| crystal | symmetry | case | method | remark | result |
|---|---|---|---|---|---|
| Sn₂MoS₃Te₃ | P3m1 | - | rVV10 | - | DOS near EF (about ±0.2 eV) 0.568 states/eV per atom; Hill-averaged shear modulus GH 12.54 GPa; aggregate Young's modulus Y (VRH) 33.66 GPa; C11 70.94 GPa; C12 36.19 GPa; C13 19.76 GPa |
| SrMgCd₅ | I-4m2 | - | r2SCAN+D4 | - | DOS near EF (about ±0.2 eV) 0.292 states/eV per atom |
| Ba₂Rh₂Zn | R-3m | (0001) biaxial strain, ε = -1.6% | r2SCAN meta-GGA | - | DOS near EF (about ±0.2 eV) 0.658 states/eV per atom; average in-plane stress (tensile positive) -2.302 GPa |
| Mo2S2SeTe | P3m1 | - | rVV10 | - | DOS near EF (about ±0.2 eV) 0.411 states/eV per atom |
| Hf₂NbCN | R3m | - | HSE06 hybrid DFT | - | DOS near EF (about ±0.2 eV) 0.178 states/eV per atom |
| Ta3CN2 | Amm2 | - | optB86b-vdW | - | DOS near EF (about ±0.2 eV) 0.226 states/eV per atom |
| WCuNi₂ | I-4m2 | using the WPtNi₂ cell parameters | HSE06 hybrid DFT | - | DOS near EF (about ±0.2 eV) 0.508 states/eV per atom; spin polarisation in the vicinity of the Fermi level -39.43 %; maximum atom-resolved spin moment 0.205 μB |
| Ti₂VSi₂ | P4/mbm | [110] axis strained uniaxially by +1% | r2SCAN meta-GGA | - | DOS near EF (about ±0.2 eV) 0.501 states/eV per atom; E_strain 1.299 meV per atom; σ (uniaxial, tension positive) 2.732 GPa |
| Ta₆NiPt₃ | Amm2 | - | optB88-vdW | - | DOS near EF (about ±0.2 eV) 0.777 states/eV per atom |
| Hf₂Mo | Cmcm | [010] axis strained uniaxially by -1% | DFT (PBEsol) | - | DOS near EF (about ±0.2 eV) 1.138 states/eV per atom; E_strain 0.698 meV per atom; σ (uniaxial, tension positive) -1.255 GPa |
| ordered ScMg₀.₅Zn₀.₅ | P4/mmm | using the Sc₂AgZn cell parameters | HSE06 hybrid DFT | - | DOS near EF (about ±0.2 eV) 0.725 states/eV per atom; mean Fermi speed 3.503 10⁵ m/s |
| Ta3Nb4 | I4/mmm | -2.4% biaxial strain in the (001) plane, other dimensions held | r2SCAN+SOC | - | DOS near EF (about ±0.2 eV) 1.348 states/eV per atom; E_strain 27.53 meV per atom; average in-plane stress (tensile positive) -10.70 GPa |
| TiIrGe | P-6m2 | [0001] axis strained uniaxially by -1.5% | HSE06 hybrid DFT | - | DOS near EF (about ±0.2 eV) 0.453 states/eV per atom; mean Fermi speed 6.159 10⁵ m/s; E_strain 3.036 meV per atom; σ (uniaxial, tension positive) -5.326 GPa |
| Cu₃Si | I4/mmm | - | r2SCAN meta-GGA | - | DOS near EF (about ±0.2 eV) 0.216 states/eV per atom; mean Fermi speed 9.473 10⁵ m/s; Drude ħω_p (rms average over x, y and z) 7.235 eV; Drude plasma frequency for light polarized in the basal plane 7.508 eV; Drude ħω_p (c-axis component) 6.655 eV; direction-averaged resistivity scaling figure of merit (ρ0λ) 9.257 10⁻¹⁶ Ω m² |
| ScAlIn | F-43m | - | r2SCAN meta-GGA | - | DOS near EF (about ±0.2 eV) 0.633 states/eV per atom; mean Fermi speed 4.498 10⁵ m/s; Drude ħω_p (rms average over x, y and z) 3.983 eV; direction-averaged resistivity scaling figure of merit (ρ0λ) 14.57 10⁻¹⁶ Ω m² |
| CoPdAg₂In | P3m1 | (0001) biaxial strain, ε = +0.8% | PBEsol+SOC | - | DOS near EF (about ±0.2 eV) 1.032 states/eV per atom; maximum atom-resolved spin moment 1.864 μB; largest single-atom μ_orb (magnitude) 0.177 μB |
| RhCu2Al2 | P3m1 | - | r2SCAN meta-GGA | - | DOS near EF (about ±0.2 eV) 0.410 states/eV per atom |
| ScHfZnIn | P4mm | - | r2SCAN+rVV10 | - | DOS near EF (about ±0.2 eV) 0.645 states/eV per atom; mean Fermi speed 2.621 10⁵ m/s |
| Al₄SnSb | P4/mmm | - | vdW-DF2 | - | DOS near EF (about ±0.2 eV) 0.492 states/eV per atom |
| Sr₂ZnSi₃ | Cm | - | vdW-DF-cx | - | DOS near EF (about ±0.2 eV) 0.249 states/eV per atom |
| RhTeS₂ | C2/m | (001) biaxial strain, ε = +2.4% | r2SCAN+SOC | - | DOS near EF (about ±0.2 eV) 0.321 states/eV per atom; mean Fermi speed 5.544 10⁵ m/s; E_strain 13.04 meV per atom; average in-plane stress (tensile positive) 3.928 GPa |
| Ti3In | Pm-3m | - | revTPSS | - | DOS near EF (about ±0.2 eV) 1.015 states/eV per atom |
| Rh₃Ir | Pm-3m | [001] axis strained uniaxially by +3% | optB88-vdW | - | DOS near EF (about ±0.2 eV) 1.393 states/eV per atom; mean Fermi speed 4.725 10⁵ m/s; E_strain 12.65 meV per atom; σ (uniaxial, tension positive) 9.521 GPa |
| Ir3Ru | Pm-3m | - | PBEsol+SOC | - | DOS near EF (about ±0.2 eV) 0.951 states/eV per atom |
| AuPd | Pmmn | on the lattice of AuCu | r2SCAN+SOC | doubtful: it relaxed to a cell whose proportions differ from the given one's by over 8% | DOS near EF (about ±0.2 eV) 0.631 states/eV per atom; mean Fermi speed 4.748 10⁵ m/s |
| MnFe₂ | Cmcm | +2.4% (100) biaxial strain, out-of-plane dimension fixed | DFT-LDA | - | DOS near EF (about ±0.2 eV) 1.291 states/eV per atom |
| CaNiCuSi₂ | I-4m2 | - | r2SCAN meta-GGA | - | DOS near EF (about ±0.2 eV) 0.473 states/eV per atom |
| TaMn₂ | I4/mmm | - | vdW-DF-cx | - | DOS near EF (about ±0.2 eV) 1.521 states/eV per atom; mean Fermi speed 2.390 10⁵ m/s |
| Zr2TiAu | P4/mmm | +0.8% biaxial strain in the (100) plane | r2SCAN-L | - | DOS near EF (about ±0.2 eV) 0.920 states/eV per atom; E_strain 1.180 meV per atom; average in-plane stress (tensile positive) 1.440 GPa |
| Bi₂N | I4₁/amd | - | r2SCAN meta-GGA | - | DOS near EF (about ±0.2 eV) 0.344 states/eV per atom |
| CaCrMnP2 | I-4m2 | +3% biaxial strain in the (100) plane | SCAN+rVV10 | - | DOS near EF (about ±0.2 eV) 0.482 states/eV per atom; spin polarisation in the vicinity of the Fermi level -30.67 %; maximum atom-resolved spin moment 2.242 μB |
| Cu4SnBi | F-43m | - | HISS | - | DOS near EF (about ±0.2 eV) 0.379 states/eV per atom |